Task: estimate the HSE06 hybrid DFT result for HfZrO4 (P21) (2 + 2 superlattice) (remark: doubtful).
Answer: hole effective mass m_h* harmonically averaged over directions 2.707 mₑ